Calculations on the reaction Ru(hfac)2(CO)2* → Ru(hfac)(CO)2* + hfac* on Ru(0001) precovered with 3.8 NH per nm² (1.59 nm² cell, hfac: hexafluoroacetylacetonate) with r²SCAN+rVV10//rev-vdW-DF2 (remark: the same calculation in rev-vdW-DF2 missed its lab check on clean surfaces' barriers; the clean surface was searched harder than the layer; DFT didn't follow the whole path; the clean surface's value is doubtful; it binds differently on the clean surface) yield a ΔΔE_TS (covered − clean, each vs. gas phase) of 0.21 eV. Calculations on the reaction Rh(acac)(CO)2* → Rh(CH3C(O)CHC(CH2)O)(CO)2* + H* on Rh(211) precovered with 5.6 Al per nm² (1.78 nm² cell, acac: acetylacetonate) with r²SCAN+rVV10//rev-vdW-DF2 (remark: the same calculation in rev-vdW-DF2 missed its lab check on clean surfaces' barriers; the slab's lower magnetic state isn't used; the clean surface's value is doubtful; it binds differently on the clean surface) yield a ΔΔE_TS (covered − clean, each vs. gas phase) of -0.59 eV.